DFT results

When an isolated S⁰–W⁰ atom pair (lowest potential curve found, separated-atom asymptote set to zero) is calculated with scalar-relativistic ωB97M-V (remark: not checked against measurements; lacks spin-orbit coupling, which matters here), the interaction potential at an internuclear distance of 0.9 Å is 199.7 eV, the interaction potential at an internuclear distance of 1 Å is 124.3 eV, the interaction potential at an internuclear distance of 1.1 Å is 79.02 eV, the interaction potential at an internuclear distance of 1.2 Å is 50.12 eV, the interaction potential at an internuclear distance of 1.3 Å is 30.01 eV and the interaction potential at an internuclear distance of 1.4 Å is 16.84 eV.
When an isolated As⁰–Br⁰ atom pair (lowest potential curve found, separated-atom asymptote set to zero) is calculated with scalar-relativistic MP2 (remark: not checked against measurements), the interaction potential at an internuclear distance of 2 Å is -1.723 eV and the interaction potential at an internuclear distance of 2.2 Å is -2.526 eV.
When an isolated pair of neutral S and Tc atoms (lowest electronic state found, relative to the separate atoms) is calculated with scalar-relativistic ωB97M-V (remark: not checked against measurements), the interaction potential at an internuclear distance of 2 Å is -3.890 eV.
When an isolated Tc⁰–Sb⁰ atom pair (lowest potential curve found, separated-atom asymptote set to zero) is calculated with scalar-relativistic MP2 (remark: not checked against measurements), the interaction potential at an internuclear distance of 1.1 Å is 164.8 eV, the interaction potential at an internuclear distance of 1.2 Å is 108.3 eV, the interaction potential at an internuclear distance of 1.3 Å is 70.69 eV, the interaction potential at an internuclear distance of 1.6 Å is 19.07 eV, the interaction potential at an internuclear distance of 1.8 Å is 6.307 eV and the interaction potential at an internuclear distance of 2 Å is 0.334 eV.
When an isolated Ca⁰–Zr⁰ atom pair (lowest potential curve found, separated-atom asymptote set to zero) is calculated with scalar-relativistic r2SCAN (remark: not checked against measurements), the interaction potential at an internuclear distance of 0.6 Å is 828.9 eV, the interaction potential at an internuclear distance of 0.7 Å is 509.6 eV, the interaction potential at an internuclear distance of 0.8 Å is 319.9 eV and the interaction potential at an internuclear distance of 0.9 Å is 200.7 eV.
When an isolated Cd⁰–Sb⁰ atom pair (lowest potential curve found, separated-atom asymptote set to zero) is calculated with scalar-relativistic Hartree-Fock (remark: not checked against measurements), the interaction potential at an internuclear distance of 0.8 Å is 699.5 eV, the interaction potential at an internuclear distance of 0.9 Å is 446.6 eV, the interaction potential at an internuclear distance of 1 Å is 290.5 eV, the interaction potential at an internuclear distance of 1.1 Å is 187.5 eV, the interaction potential at an internuclear distance of 1.2 Å is 121.0 eV and the interaction potential at an internuclear distance of 1.3 Å is 79.13 eV.
When an isolated Be⁰–Br⁰ atom pair (lowest potential curve found, separated-atom asymptote set to zero) is calculated with scalar-relativistic MP2 (remark: not checked against measurements), the interaction potential at an internuclear distance of 0.1 Å is 9751.1 eV, the interaction potential at an internuclear distance of 0.125 Å is 6756.7 eV, the interaction potential at an internuclear distance of 0.15 Å is 4883.6 eV, the interaction potential at an internuclear distance of 0.2 Å is 2788.6 eV, the interaction potential at an internuclear distance of 0.25 Å is 1755.5 eV and the interaction potential at an internuclear distance of 0.3 Å is 1195.0 eV.
We ran scalar-relativistic r2SCAN on an isolated Na⁰–Nb⁰ atom pair (lowest potential curve found, separated-atom asymptote set to zero) (remark: not checked against measurements) and found that its interaction potential at an internuclear distance of 1.1 Å is 57.58 eV, its interaction potential at an internuclear distance of 1.2 Å is 38.49 eV, its interaction potential at an internuclear distance of 1.3 Å is 25.63 eV, its interaction potential at an internuclear distance of 1.4 Å is 17.10 eV, its interaction potential at an internuclear distance of 1.5 Å is 11.51 eV and its interaction potential at an internuclear distance of 1.6 Å is 7.863 eV.
We ran scalar-relativistic r2SCAN on an isolated H⁰–Fe⁰ atom pair (lowest potential curve found, separated-atom asymptote set to zero) (remark: not checked against measurements) and found that its interaction potential at an internuclear distance of 0.6 Å is 33.49 eV, its interaction potential at an internuclear distance of 0.7 Å is 18.78 eV, its interaction potential at an internuclear distance of 0.8 Å is 10.37 eV, its interaction potential at an internuclear distance of 0.9 Å is 5.264 eV, its interaction potential at an internuclear distance of 1 Å is 2.082 eV and its interaction potential at an internuclear distance of 1.1 Å is 0.103 eV.
When an isolated pair of neutral H and He atoms (lowest electronic state found, relative to the separate atoms) is calculated with scalar-relativistic Hartree-Fock (remark: not checked against measurements), the interaction potential at an internuclear distance of 1.2 Å is 1.271 eV, the interaction potential at an internuclear distance of 1.3 Å is 0.957 eV, the interaction potential at an internuclear distance of 1.4 Å is 0.717 eV, the interaction potential at an internuclear distance of 1.5 Å is 0.533 eV, the interaction potential at an internuclear distance of 1.6 Å is 0.395 eV and the interaction potential at an internuclear distance of 1.8 Å is 0.214 eV.
We ran scalar-relativistic Hartree-Fock on an isolated C⁰–K⁰ atom pair (lowest potential curve found, separated-atom asymptote set to zero) (remark: not checked against measurements) and found that its interaction potential at an internuclear distance of 0.1 Å is 8568.2 eV, its interaction potential at an internuclear distance of 0.125 Å is 6033.6 eV, its interaction potential at an internuclear distance of 0.15 Å is 4473.7 eV, its interaction potential at an internuclear distance of 0.2 Å is 2690.9 eV, its interaction potential at an internuclear distance of 0.25 Å is 1720.8 eV and its interaction potential at an internuclear distance of 0.3 Å is 1147.0 eV.
When an isolated Ne⁰–Ca⁰ atom pair (lowest potential curve found, separated-atom asymptote set to zero) is calculated with scalar-relativistic CCSD(T) (remark: not checked against measurements), the interaction potential at an internuclear distance of 2.6 Å is 0.283 eV, the interaction potential at an internuclear distance of 2.8 Å is 0.205 eV, the interaction potential at an internuclear distance of 3 Å is 0.146 eV, the interaction potential at an internuclear distance of 3.25 Å is 0.092 eV and the interaction potential at an internuclear distance of 3.5 Å is 0.055 eV.
When an isolated S⁰–Sn⁰ atom pair (lowest potential curve found, separated-atom asymptote set to zero) is calculated with scalar-relativistic ωB97M-V (remark: not checked against measurements), the interaction potential at an internuclear distance of 0.25 Å is 8462.9 eV, the interaction potential at an internuclear distance of 0.3 Å is 5650.2 eV, the interaction potential at an internuclear distance of 0.35 Å is 3889.0 eV, the interaction potential at an internuclear distance of 0.4 Å is 2728.5 eV, the interaction potential at an internuclear distance of 0.45 Å is 1972.7 eV and the interaction potential at an internuclear distance of 0.5 Å is 1466.3 eV.
We ran scalar-relativistic r2SCAN on an isolated pair of neutral He and Ni atoms (lowest electronic state found, relative to the separate atoms) (remark: not checked against measurements) and found that its interaction potential at an internuclear distance of 0.6 Å is 66.06 eV, its interaction potential at an internuclear distance of 0.7 Å is 38.27 eV, its interaction potential at an internuclear distance of 0.8 Å is 22.19 eV, its interaction potential at an internuclear distance of 0.9 Å is 12.76 eV, its interaction potential at an internuclear distance of 1 Å is 7.310 eV and its interaction potential at an internuclear distance of 1.1 Å is 4.246 eV.
When an isolated B⁰–Se⁰ atom pair (lowest potential curve found, separated-atom asymptote set to zero) is calculated with scalar-relativistic CCSD(T) (remark: not checked against measurements), the interaction potential at an internuclear distance of 0.1 Å is 11782.0 eV, the interaction potential at an internuclear distance of 0.125 Å is 8150.0 eV, the interaction potential at an internuclear distance of 0.15 Å is 5880.6 eV, the interaction potential at an internuclear distance of 0.2 Å is 3349.2 eV, the interaction potential at an internuclear distance of 0.25 Å is 2105.1 eV and the interaction potential at an internuclear distance of 0.3 Å is 1430.8 eV.
When an isolated C⁰–Cu⁰ atom pair (lowest potential curve found, separated-atom asymptote set to zero) is calculated with scalar-relativistic r2SCAN (remark: not checked against measurements), the interaction potential at an internuclear distance of 0.4 Å is 703.0 eV, the interaction potential at an internuclear distance of 0.45 Å is 507.3 eV, the interaction potential at an internuclear distance of 0.5 Å is 362.2 eV, the interaction potential at an internuclear distance of 0.6 Å is 187.0 eV, the interaction potential at an internuclear distance of 0.7 Å is 101.3 eV and the interaction potential at an internuclear distance of 0.8 Å is 57.49 eV.
We ran scalar-relativistic PBE0 on an isolated Be⁰–Zn⁰ atom pair (lowest potential curve found, separated-atom asymptote set to zero) (remark: not checked against measurements) and found that its interaction potential at an internuclear distance of 1.4 Å is 6.240 eV, its interaction potential at an internuclear distance of 1.5 Å is 4.466 eV, its interaction potential at an internuclear distance of 1.6 Å is 3.222 eV, its interaction potential at an internuclear distance of 1.8 Å is 1.659 eV, its interaction potential at an internuclear distance of 2 Å is 0.700 eV and its interaction potential at an internuclear distance of 2.2 Å is 0.222 eV.
We ran scalar-relativistic CCSD(T) on an isolated Mn⁰–Ir⁰ atom pair (lowest potential curve found, separated-atom asymptote set to zero) (remark: not checked against measurements; lacks spin-orbit coupling, which matters here) and found that its interaction potential at an internuclear distance of 1 Å is 139.2 eV, its interaction potential at an internuclear distance of 1.1 Å is 83.62 eV, its interaction potential at an internuclear distance of 1.2 Å is 49.57 eV, its interaction potential at an internuclear distance of 1.3 Å is 29.05 eV, its interaction potential at an internuclear distance of 1.4 Å is 16.81 eV and its interaction potential at an internuclear distance of 1.5 Å is 9.653 eV.
We ran scalar-relativistic CCSD(T) on an isolated Ba⁰–Os⁰ atom pair (lowest potential curve found, separated-atom asymptote set to zero) (remark: not checked against measurements) and found that its interaction potential at an internuclear distance of 1.1 Å is 207.8 eV.
We ran scalar-relativistic PBE0 on an isolated Mn⁰–Zn⁰ atom pair (lowest potential curve found, separated-atom asymptote set to zero) (remark: not checked against measurements) and found that its interaction potential at an internuclear distance of 0.6 Å is 634.6 eV, its interaction potential at an internuclear distance of 0.7 Å is 365.4 eV, its interaction potential at an internuclear distance of 0.8 Å is 223.6 eV, its interaction potential at an internuclear distance of 0.9 Å is 140.7 eV, its interaction potential at an internuclear distance of 1 Å is 89.61 eV and its interaction potential at an internuclear distance of 1.1 Å is 58.02 eV.
We ran scalar-relativistic LDA on an isolated C⁰–O⁰ atom pair (lowest potential curve found, separated-atom asymptote set to zero) (remark: not checked against measurements) and found that its interaction potential at an internuclear distance of 0.25 Å is 740.3 eV, its interaction potential at an internuclear distance of 0.3 Å is 503.8 eV, its interaction potential at an internuclear distance of 0.35 Å is 362.4 eV, its interaction potential at an internuclear distance of 0.4 Å is 265.1 eV, its interaction potential at an internuclear distance of 0.45 Å is 190.7 eV and its interaction potential at an internuclear distance of 0.5 Å is 133.9 eV.
We ran scalar-relativistic Hartree-Fock on an isolated Cs⁰–Lu⁰ atom pair (lowest potential curve found, separated-atom asymptote set to zero) (remark: not checked against measurements) and found that its interaction potential at an internuclear distance of 0.4 Å is 8381.2 eV, its interaction potential at an internuclear distance of 0.45 Å is 5767.6 eV, its interaction potential at an internuclear distance of 0.5 Å is 4103.0 eV, its interaction potential at an internuclear distance of 0.6 Å is 2236.7 eV, its interaction potential at an internuclear distance of 0.7 Å is 1278.6 eV and its interaction potential at an internuclear distance of 0.8 Å is 761.7 eV.
When an isolated Tc⁰–Lu⁰ atom pair (lowest potential curve found, separated-atom asymptote set to zero) is calculated with scalar-relativistic r2SCAN (remark: not checked against measurements; r2SCAN's free Tc atom has a configuration that isn't the lowest in CCSD(T)), the interaction potential at an internuclear distance of 1.1 Å is 121.3 eV, the interaction potential at an internuclear distance of 1.2 Å is 72.35 eV, the interaction potential at an internuclear distance of 1.3 Å is 42.61 eV, the interaction potential at an internuclear distance of 1.4 Å is 24.34 eV, the interaction potential at an internuclear distance of 1.5 Å is 13.22 eV and the interaction potential at an internuclear distance of 1.6 Å is 6.633 eV.
We ran scalar-relativistic LDA on an isolated pair of neutral Br and Tl atoms (lowest electronic state found, relative to the separate atoms) (remark: not checked against measurements; lacks spin-orbit coupling, which matters here) and found that its interaction potential at an internuclear distance of 1.1 Å is 152.4 eV, its interaction potential at an internuclear distance of 1.2 Å is 97.78 eV, its interaction potential at an internuclear distance of 1.3 Å is 63.18 eV, its interaction potential at an internuclear distance of 1.4 Å is 40.66 eV, its interaction potential at an internuclear distance of 1.5 Å is 25.70 eV and its interaction potential at an internuclear distance of 1.6 Å is 15.62 eV.